compound & space group & functional & result \\
\hline
intermetallic NiAuCu$_3$In & P3m1 & DFT-r2SCAN & mass per unit volume 11.23 g/cc; mean NN distance 2.548 Å; lattice parameter along the a axis 4.259 Å; unit-cell parameter c 5.282 Å; average nearest-neighbor distance at the 14-coordinate Ni site 2.776 Å \\
FeAg2 & Pnma & DFT-PBEsol & mass per unit volume 9.938 g/cc; mean NN distance 2.594 Å; lattice parameter along the a axis 6.617 Å; b 2.807 Å; unit-cell parameter c 9.771 Å; average nearest-neighbor distance at the 12-coordinate Ag site 2.824 Å \\